First-principles data

AuLa2Rh2 in Cmmm
functional: DFT (r2SCAN)
ω_log (r2SCAN): 6.8 meV
λ_L (clean limit, r2SCAN): 66 nm
intrinsic coherence length ξ_0 from r²SCAN: 260 nm
relative width of the superconducting gap distribution on the Fermi surface (r2SCAN functional): 129 %
λ × mean-squared phonon energy: 53 meV²

Ba3SrSn3Si in Amm2
functional: DFT (r2SCAN)
ω_log (r2SCAN): 9.3 meV
λ × mean-squared phonon energy: 30 meV²

YCH in C2/m
functional: DFT (r2SCAN)
ω_log (r2SCAN): 31.2 meV
λ_L (clean limit, r2SCAN): 69 nm
intrinsic coherence length ξ_0 from r²SCAN: 311 nm
relative width of the superconducting gap distribution on the Fermi surface (r2SCAN functional): 60 %
twice the first moment of the Eliashberg function α²F(ω) in r2SCAN: 1660 meV²
pair-breaking current density in the absence of defects: 7 MA/cm²

S2ScZr in P63/mmc
functional: DFT (r2SCAN)
ω_log (r2SCAN): 24.9 meV
twice the first moment of the Eliashberg function α²F(ω) in r2SCAN: 246 meV²

Ti2TcB2 in P4/mbm
functional: DFT (r2SCAN)
ω_log (r2SCAN): 38.3 meV
twice the first moment of the Eliashberg function α²F(ω) in r2SCAN: 405 meV²

CuHf2 in I4/mcm
functional: DFT (r2SCAN)
ω_log (r2SCAN): 7.7 meV
λ_L (clean limit, r2SCAN): 81 nm
intrinsic coherence length ξ_0 from r²SCAN: 19 nm
relative width of the superconducting gap distribution on the Fermi surface (r2SCAN functional): 31 %
twice the first moment of the Eliashberg function α²F(ω) in r2SCAN: 138 meV²

AuTl2 in I4/mcm
functional: DFT (r2SCAN)
ω_log (r2SCAN): 3.6 meV
λ_L (clean limit, r2SCAN): 54 nm
intrinsic coherence length ξ_0 from r²SCAN: 206 nm
relative width of the superconducting gap distribution on the Fermi surface (r2SCAN functional): 15 %
twice the first moment of the Eliashberg function α²F(ω) in r2SCAN: 24 meV²

beta-B2Mo in R-3m
functional: DFT (r2SCAN)
ω_log (r2SCAN): 36.6 meV
λ_L (clean limit, r2SCAN): 37 nm
intrinsic coherence length ξ_0 from r²SCAN: 1029 nm
twice the first moment of the Eliashberg function α²F(ω) in r2SCAN: 915 meV²

Hg4SiSr6 in P4/mmm
functional: DFT (r2SCAN)
ω_log (r2SCAN): 7.8 meV
λ × mean-squared phonon energy: 40 meV²

ReTc2Ti in Fm-3m
functional: DFT (r2SCAN)
ω_log (r2SCAN): 18.2 meV
λ_L (clean limit, r2SCAN): 52 nm
intrinsic coherence length ξ_0 from r²SCAN: 45 nm
relative width of the superconducting gap distribution on the Fermi surface (r2SCAN functional): 53 %
twice the first moment of the Eliashberg function α²F(ω) in r2SCAN: 335 meV²
thermodynamic critical field μ₀H_c(T = 0 K): 108 mT

Al2CuPt in Fm-3m
functional: DFT (r2SCAN)
ω_log (r2SCAN): 12.0 meV
λ_L (clean limit, r2SCAN): 31 nm
intrinsic coherence length ξ_0 from r²SCAN: 6519 nm
twice the first moment of the Eliashberg function α²F(ω) in r2SCAN: 144 meV²

Al2GaSi7Y5 in P-6m2
functional: DFT (r2SCAN)
ω_log (r2SCAN): 16.7 meV
λ_L (clean limit, r2SCAN): 61 nm
intrinsic coherence length ξ_0 from r²SCAN: 97 nm
relative width of the superconducting gap distribution on the Fermi surface (r2SCAN functional): 77 %
twice the first moment of the Eliashberg function α²F(ω) in r2SCAN: 417 meV²

Nb6SbSn in Pm-3
functional: DFT (r2SCAN)
ω_log (r2SCAN): 17.5 meV
λ_L (clean limit, r2SCAN): 97 nm
intrinsic coherence length ξ_0 from r²SCAN: 5 nm
relative width of the superconducting gap distribution on the Fermi surface (r2SCAN functional): 23 %
twice the first moment of the Eliashberg function α²F(ω) in r2SCAN: 539 meV²

FKNb4O5 in P4/mmm
functional: DFT (r2SCAN)
ω_log (r2SCAN): 29.9 meV
λ × mean-squared phonon energy: 300 meV²

AcSrTl2 in Amm2
functional: DFT (r2SCAN)
ω_log (r2SCAN): 5.9 meV
λ_L (clean limit, r2SCAN): 92 nm
intrinsic coherence length ξ_0 from r²SCAN: 586 nm
twice the first moment of the Eliashberg function α²F(ω) in r2SCAN: 27 meV²

H3NaPd in Pm-3m
functional: DFT (r2SCAN)
ω_log (r2SCAN): 92.5 meV
λ_L (clean limit, r2SCAN): 33 nm
intrinsic coherence length ξ_0 from r²SCAN: 5052 nm
twice the first moment of the Eliashberg function α²F(ω) in r2SCAN: 5104 meV²

AlCuLi2 in F-43m
functional: DFT (r2SCAN)
ω_log (r2SCAN): 22.3 meV
λ_L (clean limit, r2SCAN): 29 nm
intrinsic coherence length ξ_0 from r²SCAN: 5702 nm
twice the first moment of the Eliashberg function α²F(ω) in r2SCAN: 314 meV²

LiRuSnZr in F-43m
functional: DFT (r2SCAN)
ω_log (r2SCAN): 16.8 meV
λ_L (clean limit, r2SCAN): 69 nm
intrinsic coherence length ξ_0 from r²SCAN: 17 nm
relative width of the superconducting gap distribution on the Fermi surface (r2SCAN functional): 18 %
twice the first moment of the Eliashberg function α²F(ω) in r2SCAN: 371 meV²

CaPt3As in P4/nmm
functional: DFT (r2SCAN)
ω_log (r2SCAN): 8.5 meV
defect-free London length λ_L: 73 nm
intrinsic coherence length ξ_0 from r²SCAN: 57 nm
relative width of the superconducting gap distribution on the Fermi surface (r2SCAN functional): 65 %
twice the first moment of the Eliashberg function α²F(ω) in r2SCAN: 104 meV²

fluorite-type Ga2Pt in Fm-3m
functional: DFT (r2SCAN)
ω_log (r2SCAN): 8.9 meV
λ_L (clean limit, r2SCAN): 30 nm
intrinsic coherence length ξ_0 from r²SCAN: 415 nm
relative width of the superconducting gap distribution on the Fermi surface (r2SCAN functional): 20 %
twice the first moment of the Eliashberg function α²F(ω) in r2SCAN: 118 meV²
thermodynamic critical field μ₀H_c(T = 0 K): 20 mT

LaPtSb in P63mc
functional: DFT (r2SCAN)
ω_log (r2SCAN): 7.6 meV
λ × mean-squared phonon energy: 23 meV²

TbSc4S5 in I4/m
functional: DFT (r2SCAN)
ω_log (r2SCAN): 13.7 meV
λ_L (clean limit, r2SCAN): 45 nm
intrinsic coherence length ξ_0 from r²SCAN: 50 nm
relative width of the superconducting gap distribution on the Fermi surface (r2SCAN functional): 56 %
twice the first moment of the Eliashberg function α²F(ω) in r2SCAN: 299 meV²

Ca2H2Br in P-3m1
functional: DFT (r2SCAN)
ω_log (r2SCAN): 29.0 meV
λ_L (clean limit, r2SCAN): 102 nm
intrinsic coherence length ξ_0 from r²SCAN: 1365 nm
twice the first moment of the Eliashberg function α²F(ω) in r2SCAN: 1325 meV²

Lu2RuZn in Fm-3m
functional: DFT (r2SCAN)
ω_log (r2SCAN): 11.4 meV
λ × mean-squared phonon energy: 59 meV²